Calculated properties

Within HSEsol, Mg$_{2}$Ge$_{2}$AsP$_{3}$ (C2, monoclinic) (remark: doubtful: it includes the strain energy of another functional's geometry) is found to have an energy of mixing from MgGeP2 and MgGeAs2 in the I-42d structure of 2.251 meV/atom.